Simulation summary

Compound & Symmetry & Case & Functional & Remark & Relative change in ideal tensile strength (ITS) compared with the undoped material [%] \\
\hline
W & Im3̄m, #229 & ordered Mo-for-W substitution (1 per 16 W sites), neutral W₁₅Mo supercell, space group Pm-3m, uniaxial tension along [100], transverse stresses relaxed & RPBE & not checked against measurements; earlier instabilities weren't tested; too small to tell from the k-mesh's error & 0.0 \\